{"compound": "Al,Gd-codoped polar orthorhombic (Pca2_1) HfO2 with Al on 3.12% and Gd on 3.12% of the cation sites and compensating vacancies on 1.56% of the O sites", "system": "stress-free, one quasi-random Hf30AlGdO63 cell", "method": "r2SCAN+rVV10", "average Z*_Born(Al) [e]": 3.10, "average Z*_Born(Hf) [e]": 5.17, "average Z*_Born(Gd) [e]": 4.01, "average Z*_Born(O) [e]": -2.57}
{"compound": "wurtzite AlN with Sc on 8.33% of the cation sites", "system": "(0001) film at -1% biaxial strain, one quasi-random Al44Sc4N48 cell", "method": "r2SCAN+rVV10", "mean in-plane Born effective charge of Al (plane normal to c) [e]": 2.55, "mean Born effective charge of aluminum parallel to the c axis [e]": 2.69, "mean in-plane Born effective charge of Sc (plane normal to c) [e]": 2.96, "mean Born effective charge of scandium parallel to the c axis [e]": 3.13, "mean in-plane Born effective charge of N (plane normal to c) [e]": -2.58, "mean Born effective charge of nitrogen parallel to the c axis [e]": -2.73}